First-principles data

According to scalar-relativistic r2SCAN, the magnesium–potassium neutral-atom pair in isolation (lowest electronic state found, positive when K carries the partial positive charge) has a dipole moment (0.4 Å apart) of 0.75 D, a dipole moment (0.45 Å apart) of 0.15 D, a dipole moment (0.5 Å apart) of -0.42 D, a dipole moment (0.6 Å apart) of -0.23 D, a dipole moment (0.7 Å apart) of 3.24 D and a dipole moment (0.8 Å apart) of 3.41 D. At the scalar-relativistic r2SCAN level, the beryllium–sodium neutral-atom pair in isolation (lowest electronic state found, positive when Na carries the partial positive charge) shows a dipole moment (1.2 Å apart) of 4.05 D, a dipole moment (1.3 Å apart) of 4.10 D, a dipole moment (1.4 Å apart) of 4.13 D, a dipole moment (1.5 Å apart) of 4.17 D, a dipole moment (1.6 Å apart) of 4.21 D and a dipole moment (1.8 Å apart) of 4.35 D. According to scalar-relativistic r2SCAN, the iron–tantalum neutral-atom pair in isolation (lowest electronic state found, positive when Ta carries the partial positive charge) has a dipole moment (1.3 Å apart) of 0.27 D, a dipole moment (1.4 Å apart) of 0.51 D, a dipole moment (1.5 Å apart) of 0.77 D, a dipole moment (1.6 Å apart) of 0.99 D and a dipole moment (1.8 Å apart) of 0.67 D. At the scalar-relativistic r2SCAN level, the fluorine–nickel neutral-atom pair in isolation (lowest electronic state found, positive when Ni carries the partial positive charge) shows a dipole moment (0.125 Å apart) of -0.51 D, a dipole moment (0.15 Å apart) of 0.19 D, a dipole moment (0.2 Å apart) of 0.61 D, a dipole moment (0.25 Å apart) of 0.71 D, a dipole moment (0.3 Å apart) of 0.81 D and a dipole moment (0.35 Å apart) of 0.82 D. According to ωB97M-V without VV10//ωB97X-D3(BJ), gaseous SiF3Br (name: bromotrifluorosilane) has a dipole moment of 0.85 D and a mean static electronic polarizability of 6.36 Å³. At the PBE0-D3(BJ) level, gaseous SbCl3(NH2Me) shows a dipole moment of 6.48 D, a HOMO energy of -7.63 eV, a computed HOMO-LUMO gap of 6.03 eV, a zero-point energy of 184.5 kJ/mol, a standard entropy at 298 K of 436 J/(mol K) and a harmonic wavenumber of the strongest infrared band of 954 cm-1. At the scalar-relativistic r2SCAN level, an isolated pair of neutral F and Mn atoms (lowest electronic state found, positive if the Mn end is positive) shows a dipole moment (0.4 Å apart) of 1.76 D, a dipole moment (0.45 Å apart) of 0.34 D, a dipole moment (0.5 Å apart) of -0.14 D, a dipole moment (0.6 Å apart) of -0.87 D, a dipole moment (0.7 Å apart) of -1.80 D and a dipole moment (0.8 Å apart) of -3.84 D. According to ωB97M-V without VV10//ωB97X-D3(BJ), gaseous CoCl(tmeda) (name: chloro(tetramethylethylenediamine)cobalt) has a dipole moment of 9.03 D.